DFT results

Task: estimate the r²SCAN result for orthorhombic Ta2O5 (Cmmm) (-3% uniaxial strain along [100]) (remark: doubtful).
Answer: electron effective mass m* 0.60 m_0